| compound | space group | case | measured | method | bulk modulus B [GPa] |
|---|---|---|---|---|---|
| Nb3Cu intermetallic | Pm-3n, cubic | constrained to the Nb3Au lattice | - | PET-OMat-S (machine-learned potential) | 127 |
| calcium cobalt platinum nitride Ca2CoPtN | P4/mmm, tetragonal | - | - | DFT-PBEsol | 99 |
| rock-salt KCl | Fm-3m | - | bulk modulus 17.35 GPa (NaCl structure, ultrasonic) | DFT-PBEsol | 19 |
| NiSn intermetallic | C2/m, monoclinic | - | - | DFT-PBEsol | 132 |